Calculated properties

rev-vdW-DF2 predicts that CHCHCHCHC(C)O(ads) on Ir(211) has a shortest C-Ir distance (adsorbate C, surface Ir) of 2.00 Å, a r_max(C–C), adsorbate-internal bonds of 1.52 Å and a C–O bond length in the adsorbate of 1.22 Å.